Computed values

InGaZnO4 in the amorphous phase, O atom (bonded to 1 In, 2 Ga and 1 Zn; 2.70 Å from the defect) at an O vacancy (charge 0; the missing O was bonded to 1 In, 1 Ga and 1 Zn; nearest metals Zn at 1.6 Å, Ga at 1.9 Å, In at 1.9 Å, Ga at 2.6 Å and Ga at 3.0 Å)
functional: r2SCAN
remark: not checked against measurements; a learned potential made the glass; with the core hole its sign may differ
initial-state O 1s core-level binding energy shift relative to the O average in the defect-free film: -0.17 eV
change in the atom's initial-state O 1s binding energy on introducing the defect: 0.01 eV